{"compound": "GaN", "system": "Os on the Ga site (Os_Ga), charge +2, spin 1/2, about Cs symmetry, nucleus: Ga with 4 N at 1.91 to 2.06 Å, 3.17 Å from the atom with the most spin, mean of 2 alike", "method": "DD-PBE0 on HSE06 geometries", "⁶⁹Ga quadrupole coupling constant [MHz]": 36.5, "Voronoi spin population of the atom [electrons]": 0.012}
{"compound": "monoclinic Ga2O3", "system": "Li interstitial paired with Ca on the Ga site (Li_i–Ca_Ga), charge +1, spin 1/2, on the Ga site with 6 O at a mean 2.00 Å, about C1 symmetry, nucleus: Ga with 6 O at 1.94 to 2.07 Å, 4.39 Å from the atom with the most spin", "method": "PBEsol on HSE06 geometries", "⁶⁹Ga quadrupole coupling constant [MHz]": 10.8, "Voronoi spin population of the atom [electrons]": 0.000}